With scalar-relativistic MP2, we obtain for an isolated Lu⁰–Bi⁰ atom pair (lowest-lying state found, central collision (b = 0), energy in the centre-of-mass frame) (remark: not checked against measurements; lacks spin-orbit coupling, which matters here) an apsis of the collision at 1 eV of 2.113 Å, an apsis of the collision at 3 eV of 2.019 Å, an apsis of the collision at 10 eV of 1.826 Å, an apsis of the collision at 30 eV of 1.583 Å and an apsis of the collision at 100 eV of 1.290 Å.